Simulation summary

We ran LAK with a full core hole on r2SCAN geometries on the mean spectrum of 8 random O atoms in InGaZnO₄ in the amorphous state (defect-free quenched configuration #8, spectral broadening 1 eV, measured ZnO peak used as the energy calibration standard) (remark: not checked against measurements; a learned potential made the glass) and found that its peak cross-section of the O K-edge absorption (the only peak) is 0.91 Mb. When a pair of substitutional nickel (replacing copper) and interstitial oxygen atoms in copper (space group Fm3̄m) (108-site supercell, pair separation 1.87 Å, 4 common host neighbors, O coordinated by 5 Cu) is calculated with PBEsol on rescaled r2SCAN geometries (remark: not checked against measurements), the binding energy (positive if they attract) is 0.076 eV. We ran rev-vdW-DF2//r2SCAN+rVV10 on the reaction NH2* → NH* + H* (decomposition of an adsorbed fragment; the group's H moves to a surface N atom that is three or more bonds from its site, and its N atom bonds to a surface Al atom that is two bonds from its site) at two bonded surface atoms (Al-NH2 and N-H) on otherwise clean AlN(11-20) (lateral cell size 1.07 nm²) (remark: not checked against measurements) and found that its reaction energy is 1.51 eV. When the reaction O-H* + Si(nPr)(OMe)3 → O-Si(nPr)(OMe)2* + MeOH (first ligand exchange) on hydroxylated monoclinic-phase HfO₂ (1̄11), OH site density 2.3 per nm² terminal plus 2.3 per nm² bridging (lateral cell area of 1.31 nm²) is calculated with r2SCAN+rVV10, the H-O distance at the transition state (a bond that the reaction forms) is 1.14 Å, the Si-O distance at the transition state (a bond that the reaction forms) is 1.78 Å, the O-H distance at the transition state (a bond that the reaction breaks) is 1.27 Å, the Si-O distance at the transition state (a bond that the reaction breaks) is 1.90 Å and the lower bound on the transition state's imaginary frequency is 914 cm-1. We ran DFT-PBEsol on the clean RuO₂(110) surface with an adsorbed Mo_2 cluster (lowest-energy structure found, unreacted with the surface) (remark: the same calculation in r2SCAN+rVV10 missed its lab check; a much lower form may have been missed; rests on an intact structure that is metastable against reacting with the surface; the slab's magnetism may be an artefact) and found that its energy per atom relative to the bulk metal is 1.56 eV and its binding energy per atom against free atoms (positive if bound) is 5.56 eV. When the FeBr(CO)₂⁻ + CO⁺ ion-pair channel of gas-phase FeBr(CO)₃ under electron impact is calculated with B2GP-PLYP-D3(BJ)//ωB97X-D3(BJ) (remark: not checked against measurements; the double hybrid and the other functionals disagree; a ground state's spin is unsure), the thermochemical threshold energy at 0 K is 13.55 eV. We ran rev-vdW-DF2//r2SCAN+rVV10 on the reaction N-H* + MoCl5 → N-MoCl4* + HCl at a full inhibitor layer of butanoic acid (bound by nPrCOOH + NH2* → C4H7O2* + NH3; 4.3 per nm²), less one molecule per cell, on amorphous Si₃N₄ surface with 4.3 NH₂ nm⁻² and 4.3 NH nm⁻² (slab cell with a surface area of 1.16 nm²) (remark: not checked against measurements; from a constrained structure, not a true saddle; its edge-sharing tetrahedra may be unusually reactive; one patch of a glass that a learned potential made; the slab has a lower form; the true top may be higher) and found that its transition-state energy (relative to the separated reactants) is 0.42 eV, its activation barrier (from the adsorbed state) is 1.26 eV and its shift of the transition-state energy by the inhibitor (inhibited less uninhibited surface, each at its best site) is 1.26 eV. We ran rev-vdW-DF2 on atomic H adsorbed on Al-terminated θ-CuAl2(001) precovered with 8.2 CH3 per nm² (lateral cell area: 1.46 nm²) and found that its net Bader charge on the adsorbate is -0.85 e, its work function change on adsorption is 0.07 eV and its highest harmonic wavenumber of the adsorbate is 1705 cm-1. We ran harmonic transition-state theory on r2SCAN+rVV10//rev-vdW-DF2 on CH₃CH₂CH₂(ads) → CH₃CH₂CH(ads) + H(ads) on NiSi(010) (Ni/Si termination, b < a < c) (remark: the same calculation in rev-vdW-DF2 missed its lab check on barriers) and found that its log10 of the forward rate constant in s⁻¹ (200 °C) is 0.2, its log10 of the forward rate constant in s⁻¹ (300 °C) is 2.5, its log10 of the forward rate constant in s⁻¹ (400 °C) is 4.1 and its log10 of the backward rate constant in s⁻¹ (300 °C, per site at unit coverages) is 0.2. When Mo on Dy's site in Dy2O3 (space group Ia-3) (on the 8a site with 6 O neighbours at a mean 2.28 Å) is calculated with DD-RSH-CAM, the highest stable charge is 3 e and the lowest stable charge is -1 e. We ran RPBE//rev-vdW-DF2 on the reaction NHN* → N2* + H* on W(110) (remark: not checked against measurements) and found that its reaction energy (each species adsorbed separately) is -0.37 eV. When an In atom (bonded to 6 O; 2.72 Å from the defect) at an O vacancy holding one H (charge -1; as H on metal; the missing O was bonded to 3 In and 1 Ga; nearest metals In at 2.1 Å, Ga at 2.2 Å, In at 2.5 Å, In at 2.7 Å and In at 3.7 Å) in amorphous oxide of In and Ga in the atomic ratio 3:1 is calculated with DFT-r2SCAN (remark: such values missed their lab check, which had only other elements; a learned potential made the glass; it may ionize in a larger cell; metals trap two of the electrons, and in HSE06 such forms are almost never as stable as charge +1), the quadrupole coupling C_Q of ¹¹⁵In is 297 MHz and the field-gradient asymmetry η is 0.68. When an In atom (bonded to 5 O; 3.59 Å from the defect) at an O vacancy (charge +2; the missing O was bonded to 2 In and 1 Ga; nearest metals In at 2.0 Å, In at 2.2 Å, Ga at 2.3 Å, In at 3.6 Å and Zn at 3.8 Å) in amorphous mixed oxide of indium, gallium and zinc in the atomic proportions 10:1:1 is calculated with DFT-r2SCAN (remark: such values missed their lab check, which had only other elements; a learned potential made the glass; includes a lasting rearrangement of the glass), the quadrupole coupling C_Q of ¹¹⁵In is -121 MHz and the field-gradient asymmetry η is 0.62. When the recoil ejection of Si(OH) from the surface of Si(111), with one OH on each top Si atom (individual trajectory after a 7.871 eV surface-normal kick toward the vacuum on Si(OH) as a whole, linked to the slab by 3 Si–Si bonds, its Si located 2.15 Å below the uppermost atom, 1.15 nm² cell at 0 K) is calculated with r2SCAN molecular dynamics, the kinetic energy of the Si(OH) along the normal (at 113.8 fs) is 0.87 eV. When interstitial O at the Σ3 (112)[1-10] symmetric tilt grain boundary in CsCl-type IrAl (one solute atom per 0.88 nm²) is calculated with DFT-r2SCAN (remark: not checked against measurements), the Rice-Wang change in the work of separation per solute atom (negative if embrittling) (solute at its most stable site on either fracture surface) is -1.93 eV, the change in the work of separation per area (solute at its most stable site on either fracture surface) is -0.35 J/m² and the free-surface segregation energy from an interstitial site in bulk IrAl (negative if bound) (solute at its most stable site on either fracture surface) is -3.99 eV. When a pair of neutral Li and Sb atoms in vacuum (lowest state found, head-on (180° c.m. scattering), c.m. energies) is calculated with scalar-relativistic r2SCAN (remark: not checked against measurements), the distance of closest approach (at 1 eV) is 1.838 Å, the distance of closest approach (at 3 eV) is 1.661 Å, the distance of closest approach (at 10 eV) is 1.341 Å, the distance of closest approach (at 30 eV) is 1.037 Å, the distance of closest approach (at 100 eV) is 0.762 Å and the distance of closest approach (at 300 eV) is 0.534 Å. When an In atom (neighbours O at 2.00, 2.03, 2.08 and 2.19 Å; nearest metal Zn at 2.82 Å; 2.39 Å from the defect) at an O vacancy (charge +2; the missing O was bonded to 4 In; nearest metals In at 2.4 Å, In at 2.4 Å, In at 2.5 Å, In at 2.7 Å and Zn at 3.0 Å) in amorphous oxide of In and Zn in the atomic ratio 1:2 is calculated with r2SCAN ΔSCF (remark: not checked against measurements; a learned potential made the glass; the structure isn't a minimum in HSE06; without the cell's charged background, about 0.2 eV higher per unit of positive charge), the core-level In 3d binding-energy shift (relative to its element's mean in the defect-free film) is 0.55 eV. When interstitial O in BN (space group F-43m) (charge +1, 1 unpaired electron, no free-carrier scattering, 1e20 defects/cm³, 300 K, relaxation-time approximation) is calculated with HSE06 (partly with r2SCAN force constants) + T-matrix and Boltzmann transport (remark: the same calculation in r2SCAN missed its lab check on dopants that give free carriers; the defect's scattering is probably a little low; leaves out scattering by the defect's spin or reorientation; from a small supercell, whose images affect the defect strongly), the phonon frequency (below which 50% of the heat is carried) is 6.6 THz and the phonon mean free path (below which 50% of the heat is carried) is 560 nm. We ran rev-vdW-DF2 on a cyclo[CCHCHCHCH] adsorbate on IrSi(011) with Si termination (axes b < a < c) and found that its shortest bond from adsorbate C to surface Si is 1.90 Å, its shortest bond from adsorbate C to surface Ir is 2.30 Å, its longest C-C bond length within the adsorbate is 1.53 Å and its longest C-H bond length within the adsorbate is 1.10 Å. We ran DD-PBE0 on HSE06 geometries on a substitutional fluorine impurity at the oxygen site adjacent to a substitutional nitrogen impurity at the oxygen site in β-gallium sesquioxide (space group C2/m) (S = 1/2 center of charge +1 and roughly C1 symmetry, on one O site coordinated by 3 Ga at 1.91 Å on average and another by 3 Ga at 1.87 Å on average) and found that its net spin on all the F atoms is 0.00 electrons, its net spin on all the Ga atoms is -0.01 electrons, its net spin on all the N atoms is 0.89 electrons and its net spin on all the O atoms is 0.12 electrons. When an In atom (neighbours O at 2.08, 2.12, 2.13, 2.16 and 2.28 Å; nearest metal Ga at 3.09 Å; 2.58 Å from the defect) at interstitial H (charge +1; as a hydroxyl; nearest metals Ga at 2.4 Å, Zn at 2.6 Å, In at 2.6 Å, Ga at 2.7 Å and Zn at 2.9 Å) in amorphous mixed oxide of indium, gallium and zinc in the atomic proportions 1:3:2 is calculated with LAK on r2SCAN geometries (remark: such values missed their lab check, which had only other elements; a learned potential made the glass), the quadrupole coupling C_Q of ¹¹⁵In is 290 MHz and the field-gradient asymmetry η is 0.11. When the gas-phase dissociative ionization e⁻ + B(OMe)3 → B(OMe)2⁺ + OCH3 + 2 e⁻ is calculated with B2GP-PLYP-D3(BJ)//ωB97X-D3(BJ) (remark: not checked against measurements), the thermochemical threshold energy at 0 K is 11.65 eV. When MoF₅* + H* → MoF₄* + HF* on the Si-terminated (101̄1) surface of hexagonal MoSi₂ is calculated with RPBE//rev-vdW-DF2 (remark: the surface itself rearranges), the activation barrier from the separately adsorbed reactants is 1.56 eV. When a substitutional chlorine impurity at the oxygen site in trigonal lithium metaniobate (best-case growth conditions for incorporation, μ_Cl = -2.13 eV and μ_O = -3.56 eV with the elemental standard states as zero) is calculated with r2SCAN with HSE06 band edges (remark: not converged with the cell's size; not checked against measurements), the formation energy with Fermi level at valence band top (charge +1) is -2.16 eV and the formation energy with Fermi level in mid gap is 0.36 eV. We ran PBE0-D3(BJ)//ωB97X-D3(BJ) on the gas-phase dissociative ionization e⁻ + BrF5 → BrF4⁺ + F + 2 e⁻ (remark: not checked against measurements) and found that its thermochemical threshold energy at 0 K is 13.18 eV. When the reaction MoN(CO)* → Mo(CO)* + N* on Mo/N-terminated β-Mo2N(001) is calculated with rev-vdW-DF2 (remark: this method missed its lab check; the saddle has no imaginary mode on a rigid slab), the activation barrier from the adsorbed reactant is 0.68 eV. When an isolated pair of neutral Be and Ba atoms (lowest electronic state found, relative to the separate atoms) is calculated with scalar-relativistic MP2 (remark: not checked against measurements), the interaction energy (1 Å apart) is 60.39 eV, the interaction energy (1.1 Å apart) is 42.25 eV, the interaction energy (1.2 Å apart) is 29.53 eV, the interaction energy (2.2 Å apart) is 1.963 eV, the interaction energy (2.4 Å apart) is 1.365 eV and the interaction energy (2.6 Å apart) is 0.864 eV. When the gas-phase dissociative electron attachment e⁻ + AsMe2Ph → AsMePh + CH3⁻ is calculated with B2GP-PLYP-D3(BJ)//ωB97X-D3(BJ) (remark: not checked against measurements), the thermochemical threshold energy at 0 K is 2.69 eV. We ran DD-r2SCAN + one-dimensional multiphonon theory with HSE06 coupling on tungsten at an interstitial site in 4H-carborundum (spin state with total moment 0 μB for defect charge +2 and 1 μB for defect charge +1) (remark: depends on where the coupling is taken; such values missed their lab check badly, and real capture can be far faster) and found that its direct multiphonon capture cross-section at 300 K (hole capture at charge +1) is 3.6e-22 cm². When the {100}-microfaceted close-packed step (A step) on the (111) surface of iridium (space group Fm3̄m) (no reconstruction, monolayer-high, from the (335) vicinal surface with 8.6 Å wide terraces) is calculated with DFT-PBEsol (remark: such dipoles came out smaller than the few measured ones), the step dipole moment per period (positive if it lowers the work function) is 0.136 D. We ran ωB97M(2) with measured sublimation enthalpies and rev-vdW-DF2's formation energy of the solid on TiBr₄(g) + Si₃H₈(g) → TiSi(s) + 2 SiBr₂(g) + 4 H₂(g) (remark: the same calculation in ωB97M-V missed its lab check) and found that its reaction enthalpy at 298 K is 2.22 eV. We ran HSE06 ΔSCF on r2SCAN+rVV10 geometries on a C atom (in a molecule with no bond to the surface; bonded to 2 H and 2 C; 0.4 Å below the adsorbate-free surface's top heavy atom) of intact adsorbed BuSH on OH-terminated amorphous SiO₂ (4.1 OH nm⁻²) (adsorption density 0.69 nm⁻²) (remark: not checked against measurements; one small patch, and a learned potential made the glass; the surface is metastable, as it has a lower form) and found that its core-level C 1s binding-energy shift (relative to C bonded to 2 H and 2 C in gaseous BuSH, 1.52 and 1.53 Å from its heavy neighbours) is -0.30 eV.